PBEsol ΔSCF on r²SCAN+rVV10 geometries gives a C atom (in C12H31MoN4; bonded to N and 3 C; C-N 1.48 Å, C-C 1.52 to 1.53 Å) of the adsorbed product of the step O-H* + Mo(NtBu)2(NMe2)2 → O-Mo(NtBu)(NHtBu)(NMe2)2* on (101) surface of α-cristobalite SiO2 with a single-silanol density of 4.9 nm⁻² (adsorbed at a surface density of 0.61 × 10¹⁴ per cm²) (remark: not checked against measurements; the product may have lower forms) a core-level C 1s binding-energy shift (relative to C bonded to N and 3 C in gaseous Mo(NtBu)2(NMe2)2) of 0.05 eV.